We ran AM05 on In2Au4SbBi (space group Fmmm) (remark: doubtful: it relaxed to a cell whose proportions differ from the given one's by over 8%) and found that its mean density of states in a window of roughly ±0.2 eV centred on EF is 0.393 states/eV per atom.